Within r2SCAN+rVV10, polar orthorhombic (Pca21) HfO2 with Nd on 6.25% of the cation sites and compensating vacancies on 1.56% of the O sites (stress-free, one quasi-random Hf30Nd2O63 cell, uniform polarization reversal with oxygen crossing the cation planes, through Pbcm) (remark: 4f levels left out) is found to have a cell volume per cation at the saddle point of 33.00 Å³ and a calculated energy gap (at the transition state) of 3.87 eV.
polar Pca2₁ HfO$_2$ containing Be on 6.25% of cation sites together with compensating O-site vacancies on 3.12% of O sites (zero stress, single Hf$_{30}$Be$_2$O$_{62}$ SQS, single domain, axis 1 ∥ long axis, axis 3 ∥ P (fluorite reference)) was studied in GGA-PBEsol (remark: not checked against measurements), where its C44 equals 76 GPa, its C55 equals 69 GPa and its C66 equals 101 GPa.
Within GGA-PBEsol, a free-standing 0.73 nm thick (111) film of cubic AlCo (Pm$\bar{3}$m) (thickness 9 atomic layers, two Al-terminated surfaces, T = 300 K, I ∥ [10$\bar{1}$], resolved by atomic-sphere weights) is found to have a layer-resolved ballistic conductance fraction (layer 1 from the top, Al plane) of 2.6 %, a layer-resolved ballistic conductance fraction (layer 2 from the top, Co plane) of 26.6 %, a layer-resolved ballistic conductance fraction (layer 3 from the top, Al plane) of 1.3 %, a layer-resolved ballistic conductance fraction (layer 4 from the top, Co plane) of 19.2 % and a layer-resolved ballistic conductance fraction (layer 5 from the top, Al plane) of 0.7 %.
A zirconium vacancy (V$_\text{Zr}$) in cubic AlZr$_3$ (Pm$\bar{3}$m) was studied in r2SCAN + dilute-defect thermodynamics (remark: this method missed its lab check on diffusion in compounds), where its apparent activation energy of defect formation at 300 °C in the perfectly stoichiometric compound equals 2.15 eV, its effective formation energy at 300 °C with 0.2 at.% excess Al equals 1.94 eV and its effective formation energy at 300 °C with 0.2 at.% excess Zr equals 2.37 eV.
Within r2SCAN+rVV10, zinc blende AlN co-doped with 25% Zn and 25% Hf on the cation sites (relaxed lattice parameters and positions (zero stress), one Al$_{24}$Zn$_{12}$Hf$_{12}$N$_{48}$ SQS, no configurational averaging) is found to have a mean atomic charge of Al from Bader analysis of 2.49 e, a mean atomic charge of Hf from Bader analysis of 2.30 e, a mean atomic charge of Zn from Bader analysis of 1.07 e and a mean atomic charge of N from Bader analysis of -2.08 e.
Within rev-vdW-DF2, pseudomorphic gold on osmium (0001) (remark: the same calculation in r2SCAN+rVV10 missed its lab check on wetting) is found to have a ΔE$_f$ (ML 1) per atom vs. unstrained bulk metal, negative for wetting of -0.43 eV, a formation energy per atom of monolayer 2 relative to the unstrained bulk metal of -0.01 eV, a formation energy per atom of monolayer 3 relative to the unstrained bulk metal of 0.06 eV, an excess surface energy of the monolayer-covered substrate over the bare substrate, bulk-metal reference of -1.07 J m⁻², a mean adatom binding energy in the first ML, gas-phase atom reference (positive = bound) of 3.80 eV and a subsurface burial energy of the first monolayer, per atom (negative if burial is favored) of 1.75 eV.
Within PBEsol on rescaled r2SCAN geometries, a free-standing 1.9 nm thick (110) film of RuAl (Pm-3m) (9 atomic layers, with 7.9 F atoms/nm² adsorbed in an ordered layer on the top face, 300 K, current along [001]) (remark: not checked against measurements) is found to have a width-normalized ballistic conductance of 29.0 G₀/nm, a ballistic conductance per unit cross-sectional area of 1.19 ×10¹⁵ S/m², a (G$_{bal}$/A)/(G$_{bal}$/A)_bulk of 0.926 and a relative conductivity σ/σ$_{bulk}$ (constant-τ approximation, same τ for both) of 0.716.
Dissolved Mo in cubic TaC (Fm$\bar{3}$m) (chemical potentials bounded by the elemental phases or spontaneous vacancy formation, competing compounds not considered) was studied in r2SCAN meta-GGA (remark: this method missed its lab check; this route is in doubt), where its equilibrium activation energy Q for diffusion via Ta vacancies in the Ta-rich limit, measured from its lowest-energy site equals 7.47 eV and its activation energy for Ta-vacancy-mediated diffusion at equilibrium under C-rich conditions, referenced to the most stable site equals 6.84 eV.
The reaction O-H* + MoCl5 → O-MoCl4* + HCl at a full inhibitor layer of benzenethiol (bound by PhSH + OH* → C6H5S* + H2O; 2.7 per nm²) on a-Al$_2$O$_3$ with a surface OH coverage of 7.2 per nm² (1.11 nm² supercell) was studied in r2SCAN+rVV10 (remark: not checked against measurements; one patch of a glass that a learned potential made; the separated products may be too high; the slab has a lower form), where its overall reaction energy, separated reactants to separated products equals -1.07 eV.
Within GGA-PBEsol, pseudomorphic nickel on copper (110) (remark: the same calculation in r2SCAN+rVV10 missed its lab check on wetting) is found to have a ΔE$_f$ (ML 1) per atom vs. unstrained bulk metal, negative for wetting of 0.50 eV, a formation energy per atom of monolayer 2 relative to the unstrained bulk metal of -0.02 eV, a formation energy per atom of monolayer 3 relative to the unstrained bulk metal of 0.04 eV, an excess surface energy of the monolayer-covered substrate over the bare substrate, bulk-metal reference of 0.89 J m⁻², a mean adatom binding energy in the first ML, gas-phase atom reference (positive = bound) of 4.96 eV and a subsurface burial energy of the first monolayer, per atom (negative if burial is favored) of -0.36 eV.
Within HISS, a hafnium vacancy (V$_\text{Hf}$) in orthorhombic HfO$_2$ (Pca2$_1$) (spin state with total moment 1 μB for defect charge -3 and 0 μB for defect charge -4, metastable form of the defect at charge -4) (remark: one charge is never the lowest (negative U); this method missed its lab check) is found to have a (3-/4-) thermodynamic transition level above the valence band edge of 2.53 eV and a (3-/4-) thermodynamic transition level below the conduction band edge of 4.44 eV.
One CO molecule in carbon-doped oxide (SiCOH) with one CH3 per Si (amorphous Si$_{22}$C$_{22}$O$_{33}$H$_{66}$ model) was studied in r2SCAN+rVV10 (remark: not checked against measurements; the glass is a bond-switching model), where its E$_{sol}$ (most stable site, vs. free gas, < 0 if bound, median of 5 cells) equals -0.25 eV and its dissolution energy at the most favorable site including zero-point energy (referenced to the free gas, negative for binding, median across 5 cells) equals -0.22 eV.